Computed values

PET-MAD-S 1.6 (machine-learned potential) predicts that AuGaTe₂ (I4̄2d, No. 122) (on the lattice of AgGaTe2) has a minimum optical phonon frequency ω_min at the Γ point (imaginary modes negative) of 10.07 cm⁻¹. PBEsol gives MgHfAgZn (F-43m) a minimum optical phonon frequency ω_min at the Γ point (imaginary modes negative) of 117.5 cm⁻¹ and a mean free path of electrons at 300 K of 8.949 nm. PET-OMat-S (machine-learned potential) gives Al₂B₅N₆P (R3m, No. 160) (+3% biaxial strain in the (0001) plane) a minimum optical phonon frequency ω_min at the Γ point (imaginary modes negative) of 113.7 cm⁻¹. r2SCAN gives SbRh₃ (Pm3̄m, No. 221) (+1.2% biaxial strain in the (001) plane) a minimum optical phonon frequency ω_min at the Γ point (imaginary modes negative) of 106.8 cm⁻¹.